Computed values

Formula; Case; Functional; Remark; Shortest interfacial Al-Au bond, adsorbate Al to substrate Au [Å]
TMA/Au(111) (clean surface); coverage 0.86 per nm², intact; rev-vdW-DF2; the real surface's reconstruction is left out; 2.66